Relaxed structures from a DFT study of these cases:
- In in place of one Si atom in the top plane of the Mo/Si-terminated tetragonal MoSi2(110) surface
- In in place of one Si atom 2.3 Å below the Mo/Si-terminated tetragonal MoSi2(110) surface
- In in place of one Si atom 4.5 Å below the Mo/Si-terminated tetragonal MoSi2(110) surface

They can include metastable forms, forms that only their symmetry keeps from distorting, and reference structures, such as a clean host or a free molecule. Many lattices were held, and may come from another functional. Learned potentials proposed many of the starting structures, and made any amorphous part.

A slab (1 In, 18 Mo and 35 Si atoms), relaxed in rev-vdW-DF2 with the first 18 atoms held:
54
Lattice="7.8727 0 0 -3.9298 6.8142 0 0 0 24.9" pbc="T T F"
Si -0.647 1.121 5.5
Mo 1.969 1.136 5.5
Si 4.585 1.15 5.5
Mo -1.965 3.407 5.5
Si 0.651 3.421 5.5
Si 3.292 3.393 5.5
Si -3.283 5.693 5.5
Si -0.642 5.664 5.5
Mo 1.974 5.678 5.5
Mo 0 0 7.773
Si 2.616 0.014 7.773
Si -1.318 2.286 7.773
Si 1.322 2.257 7.773
Mo 3.938 2.271 7.773
Si -2.612 4.529 7.773
Mo 0.004 4.543 7.773
Si 2.62 4.557 7.773
Si 1.327 6.8 7.773
Mo 1.969 1.136 10.031
Mo -1.965 3.407 10.033
Si -3.281 5.688 10.049
Mo 1.973 5.679 10.031
Si -0.649 1.125 10.056
Si 4.588 1.146 10.05
Si 0.653 3.418 10.05
Si 3.289 3.397 10.052
Si -0.645 5.669 10.052
Si 2.62 0.003 12.329
Si -1.318 2.285 12.338
Si 1.319 2.261 12.313
Mo 3.936 2.271 12.298
Si -2.616 4.537 12.322
Mo 0.006 4.545 12.298
Si 2.629 4.547 12.329
Mo -3.926 6.808 12.301
Si 1.325 6.805 12.313
Mo 1.97 1.138 14.543
Mo -1.954 3.388 14.542
Mo 1.971 5.679 14.543
Si -0.644 1.117 14.576
Si 4.58 1.139 14.599
Si 0.663 3.421 14.599
Si 3.321 3.395 14.634
Si -0.659 5.64 14.634
Si -3.276 5.68 14.684
Si 2.582 0.004 16.817
Mo -0.043 0.074 16.784
Mo 3.883 2.192 16.787
Si -1.328 2.303 16.785
Si 1.332 2.266 16.822
Mo 0.101 4.551 16.787
Si 2.646 4.582 16.817
Si 1.315 6.797 16.822
In -2.607 4.52 17.805

A slab (1 In, 18 Mo and 35 Si atoms), relaxed in rev-vdW-DF2 with the first 18 atoms held:
54
Lattice="7.8727 0 0 -3.9298 6.8142 0 0 0 24.9" pbc="T T F"
Si -0.647 1.121 5.5
Mo 1.969 1.136 5.5
Si 4.585 1.15 5.5
Mo -1.965 3.407 5.5
Si 0.651 3.421 5.5
Si 3.292 3.393 5.5
Si -3.283 5.693 5.5
Si -0.642 5.664 5.5
Mo 1.974 5.678 5.5
Mo 0 0 7.773
Si 2.616 0.014 7.773
Si -1.318 2.286 7.773
Si 1.322 2.257 7.773
Mo 3.938 2.271 7.773
Si -2.612 4.529 7.773
Mo 0.004 4.543 7.773
Si 2.62 4.557 7.773
Si 1.327 6.8 7.773
Mo 1.969 1.137 10.026
Mo 5.904 3.404 10.032
Si -0.643 5.666 10.044
Mo 1.978 5.68 10.032
Si 4.591 1.146 10.057
Si 7.222 1.124 10.055
Si 0.657 3.412 10.051
Si 3.292 3.397 10.055
Si 4.59 5.686 10.057
Si 2.603 0.037 12.284
Mo 7.872 -0.001 12.308
Si 1.313 2.274 12.337
Mo 3.94 2.272 12.308
Si 6.559 2.274 12.325
Si -2.599 4.537 12.343
Mo 0.018 4.518 12.25
Si 2.629 4.548 12.325
Si 1.313 6.793 12.344
Si -0.645 1.127 14.633
Mo 1.921 1.22 14.602
Si 4.612 1.2 14.63
Mo 5.879 3.341 14.587
Si 3.287 3.394 14.633
Mo 2.046 5.67 14.587
Si 4.533 5.695 14.63
Si 0.651 3.422 14.666
In -0.669 5.711 14.671
Mo 3.948 2.284 16.821
Mo 3.928 6.812 16.821
Si 1.326 2.252 16.91
Si 6.523 2.254 16.89
Si -2.561 4.511 16.884
Si 2.664 4.568 16.89
Si 1.317 6.747 16.884
Si 2.564 0.105 17.043
Mo 0.054 4.457 16.966

A slab (1 In, 18 Mo and 35 Si atoms), relaxed in rev-vdW-DF2 with the first 18 atoms held:
54
Lattice="7.8727 0 0 -3.9298 6.8142 0 0 0 24.9" pbc="T T F"
Si -0.647 1.121 5.5
Mo 1.969 1.136 5.5
Si 4.585 1.15 5.5
Mo -1.965 3.407 5.5
Si 0.651 3.421 5.5
Si 3.292 3.393 5.5
Si -3.283 5.693 5.5
Si -0.642 5.664 5.5
Mo 1.974 5.678 5.5
Mo 0 0 7.773
Si 2.616 0.014 7.773
Si -1.318 2.286 7.773
Si 1.322 2.257 7.773
Mo 3.938 2.271 7.773
Si -2.612 4.529 7.773
Mo 0.004 4.543 7.773
Si 2.62 4.557 7.773
Si 1.327 6.8 7.773
Mo 1.967 1.135 10.04
Si 4.569 1.179 10.012
Mo -1.962 3.41 10.04
Mo 1.992 5.649 9.977
Si 7.214 1.114 10.078
Si 0.652 3.41 10.06
Si 3.283 3.41 10.064
Si -3.272 5.687 10.06
Si -0.629 5.672 10.078
Mo 0.074 0.001 12.347
Mo 3.889 2.36 12.345
Mo -0.032 4.48 12.347
Si 2.565 0.009 12.352
In 5.228 0.037 12.362
Si -1.286 2.328 12.353
Si 1.323 2.276 12.354
Si 2.627 4.549 12.365
Si 5.247 4.539 12.354
Mo 1.969 1.134 14.631
Mo -1.961 3.407 14.631
Si 7.222 1.105 14.653
Si 4.571 1.177 14.732
Si 0.649 3.414 14.668
Si 3.292 3.394 14.674
Mo 1.996 5.642 14.716
Si -3.274 5.692 14.668
Si -0.625 5.66 14.653
Mo 0.012 0.004 16.844
Mo -0.004 4.535 16.844
Si 2.61 0.025 16.912
Si 1.329 2.241 16.918
Si -1.323 2.296 16.912
Mo 3.937 2.275 16.864
Si -2.599 4.516 16.918
Si 2.616 4.566 16.95
Si 1.342 6.777 16.969
